Ga5AlP5As (space group Cm), at 1 GPa
functional: PBE
hole mass (harmonic mean over directions): 0.214 m_e

HfSn3O8 (space group I-42m), on the lattice of HfZr3O8
functional: GLLB-SC
hole mass (harmonic mean over directions): 1.865 m_e

monoclinic ordered Si0.5Ge0.5O2 (space group #4)
functional: RPBE
remark: doubtful
hole mass (harmonic mean over directions): 3.464 m_e

monoclinic YSc2InN4 (space group #8), [100] axis strained uniaxially by +0.5%
functional: PBEsol
hole mass (harmonic mean over directions): 0.413 m_e
energy relative to the unstrained cell: 0.277 meV/atom
uniaxial stress, positive in tension: 1.589 GPa

HfO2 (space group Pca21), -1% uniaxial strain along [100]
functional: PBE
hole mass (harmonic mean over directions): 1.843 m_e
energy relative to the unstrained cell: 1.159 meV/atom
uniaxial stress, positive in tension: -3.088 GPa

monoclinic ordered Sc0.5In0.5N (space group #12), [001] axis strained uniaxially by +0.8%
functional: LDA
hole mass (harmonic mean over directions): 0.522 m_e

rhombohedral Sb2FeGaO6 (space group #146)
functional: PBE
remark: doubtful
hole mass (harmonic mean over directions): 2.112 m_e

MgZnPI (space group P3m1)
functional: r2SCAN
remark: doubtful
hole mass (harmonic mean over directions): 0.584 m_e

orthorhombic ordered W0.75Mo0.25S2 (space group #44)
functional: GFN1-xTB (tight binding)
hole mass (harmonic mean over directions): 1.014 m_e

Sr2CdP2 (space group Ibam), on the lattice of Sr2ZnP2
functional: mBJ
hole mass (harmonic mean over directions): 0.472 m_e

orthorhombic GeZnO2 (space group #26)
functional: PBEsol
hole mass (harmonic mean over directions): 1.027 m_e

AgAlO2 (space group P63/mmc), +1.5% biaxial strain in the (0001) plane
functional: PBEsol
remark: doubtful
hole mass (harmonic mean over directions): 2.540 m_e

In2ClBr (space group P4/mmm)
functional: LDA
hole mass (harmonic mean over directions): 0.143 m_e

hexagonal AlB3N4 (space group #187), at 2 GPa
functional: r2SCAN+D3(BJ)
hole mass (harmonic mean over directions): 1.263 m_e

rhombohedral ScBiAl2O6 (space group #146), +3% isotropic strain within the (0001) plane
functional: PBE
remark: doubtful
hole mass (harmonic mean over directions): 1.864 m_e

trigonal ordered GaTe0.75Se0.25 (space group #156), +2.25% biaxial strain in (0001), no Poisson relaxation
functional: PBE+D3(BJ)
remark: doubtful: the gap is so narrow that the bands may be inverted
hole mass (harmonic mean over directions): 0.222 m_e

Ta3VO10 (space group Pm), +3.6% biaxial strain in the (001) plane
functional: vdW-DF-cx
remark: doubtful
hole mass (harmonic mean over directions): 2.898 m_e

monoclinic ScAlO3 (scandium aluminate) (space group #12)
functional: PBEsol
remark: doubtful
hole mass (harmonic mean over directions): 2.215 m_e

zabuyelite (Li2CO3) (space group C2/c), -0.75% biaxial strain in the (100) plane
functional: PBEsol
remark: doubtful
hole mass (harmonic mean over directions): 5.215 m_e

orthorhombic Sc2HfGeO7 (space group #36), lattice parameters set to Sc2TiGeO7 values
functional: PBE
remark: doubtful
hole mass (harmonic mean over directions): 7.518 m_e

monoclinic HgMgSnSe2S2 (space group #5)
functional: PBE
hole mass (harmonic mean over directions): 0.401 m_e

antifluorite lithium sulfide
functional: r2SCAN+D3(BJ)
hole mass (harmonic mean over directions): 0.737 m_e
shear modulus (Hill average): 36.18 GPa
Young's modulus (Hill average): 85.05 GPa
elastic constant C11: 89.31 GPa
elastic constant C12: 20.84 GPa

cubic perovskite PZO
functional: PBE
remark: doubtful
hole mass (harmonic mean over directions): 1.680 m_e

Sr2HfTiO6 (space group Amm2), +1.5% biaxial strain in the (001) plane
functional: LDA
remark: doubtful
hole mass (harmonic mean over directions): 1.374 m_e

BaPbO3 (space group Imma)
functional: LDA
remark: doubtful: the gap is so narrow that the bands may be inverted
hole mass (harmonic mean over directions): 0.709 m_e

orthorhombic Ba2YInSe5 (space group #36), +1% isotropic strain within the (001) plane
functional: PBE
hole mass (harmonic mean over directions): 0.575 m_e

trigonal Mg3Zn2CdS3Se3 (space group #157)
functional: r2SCAN+D4
hole mass (harmonic mean over directions): 0.405 m_e

rhombohedral YLuScAlO6 (space group #146), lattice parameters set to LuInScAlO6 values
functional: mBJ
remark: doubtful
hole mass (harmonic mean over directions): 3.211 m_e

MoSSe (space group P-6m2), +2% biaxial strain in the (0001) plane
functional: LDA
remark: doubtful: the gap is so narrow that the bands may be inverted
hole mass (harmonic mean over directions): 0.687 m_e

orthorhombic Ba2PbO4 (barium orthoplumbate) (space group #55)
functional: RPBE
hole mass (harmonic mean over directions): 2.001 m_e

monoclinic HfSnO4 (space group #13)
functional: PBE
hole mass (harmonic mean over directions): 2.126 m_e

CrO3 (space group Ama2), +2% uniaxial strain along [100]
functional: optB88-vdW
remark: doubtful
hole mass (harmonic mean over directions): 2.159 m_e